DFT results

| Compound | Symmetry | Case | Theory | Remark | Result |
|---|---|---|---|---|---|
| AlInWO6 | P312 | (10-10)-plane biaxial strain: +1% | r2SCAN | - | energy difference ΔE with respect to the unstrained lattice 2.763 meV per atom; mean in-plane stress σ∥ (positive = tensile) 4.176 GPa |
| Li2Ga2S3Se | C2 | strained +2.25% in shear between [001] and [010] | optB88-vdW | - | energy difference ΔE with respect to the unstrained lattice 0.796 meV per atom; shear stress component 0.538 GPa |
| 2H-ScCuO2 | - | +2% [0001] uniaxial strain, lateral dimensions fixed | r2SCAN | doubtful: two programs disagree under PBEsol | energy difference ΔE with respect to the unstrained lattice 6.052 meV per atom |
| CdSe | Fm-3m | (001)-plane biaxial strain: +1% | PET-OMat-S (machine-learned potential) | - | energy difference ΔE with respect to the unstrained lattice 1.627 meV per atom; mean in-plane stress σ∥ (positive = tensile) 1.086 GPa |
| Mg2GeO4 | Imma | +2% [001] uniaxial strain, lateral dimensions fixed | GAM | - | energy difference ΔE with respect to the unstrained lattice 2.138 meV per atom; σ_uniaxial (tensile > 0) 3.770 GPa |
| rhombohedral GeTe | - | ε_[11-20] = +3%, uniaxial | WC | - | energy difference ΔE with respect to the unstrained lattice 5.385 meV per atom; σ_uniaxial (tensile > 0) 2.277 GPa |
| GaBP2 | P3m1 | (0001)-plane biaxial strain: +1.5% | PET-OMAD-S+D3(BJ) (machine-learned potential) | - | energy difference ΔE with respect to the unstrained lattice 4.993 meV per atom; mean in-plane stress σ∥ (positive = tensile) 3.452 GPa |
| CuF3 | P6322 | (10-10)-plane biaxial strain: -3%, cell clamped out of plane | PET-MAD-S 1.6 (machine-learned potential) | - | energy difference ΔE with respect to the unstrained lattice 12.61 meV per atom; mean in-plane stress σ∥ (positive = tensile) -6.860 GPa |
| CsInBr2 | R-3m | (0001)-plane biaxial strain: +1.5% | rev-vdW-DF2 | - | energy difference ΔE with respect to the unstrained lattice 0.740 meV per atom; mean in-plane stress σ∥ (positive = tensile) 0.177 GPa |
| Ba2MgS2Br2 | I4/mmm | (100)-plane biaxial strain: -2% | PBEsol | - | energy difference ΔE with respect to the unstrained lattice 6.244 meV per atom; mean in-plane stress σ∥ (positive = tensile) -1.846 GPa |
| 15R-SiC | - | (11-20)-plane biaxial strain: +1.6% | Tersoff (force field) | - | energy difference ΔE with respect to the unstrained lattice 8.971 meV per atom; mean in-plane stress σ∥ (positive = tensile) 8.650 GPa |
| Si3Ge2Sn | P3m1 | ε_[0001] = -0.8%, uniaxial | SCAN+rVV10 | - | energy difference ΔE with respect to the unstrained lattice 0.709 meV per atom; σ_uniaxial (tensile > 0) -1.207 GPa |